First-principles data

[transition-state theory on rev-vdW-DF2//r²SCAN+rVV10] amorphous SiO2 with 4.1 OH per nm², reaction O-H* + MoO2Cl2 → O-MoO2Cl* + HCl at a full inhibitor layer of ethanol (bound by EtOH + OH* → C2H5O* + H2O; 3.4 per nm²), less one molecule per cell,, 1.45 nm² cell, gas at 10 Pa (remark: not checked against measurements; one patch of a glass that a learned potential made; the slab has a lower form; with estimated vibrations): log10 of the net rate per site in s⁻¹, ignoring competing reactions (250 °C) = -1.2, log10 of the net rate per site in s⁻¹, ignoring competing reactions (400 °C) = -1.0, log10 of the net rate per site in s⁻¹, ignoring competing reactions (550 °C) = -0.9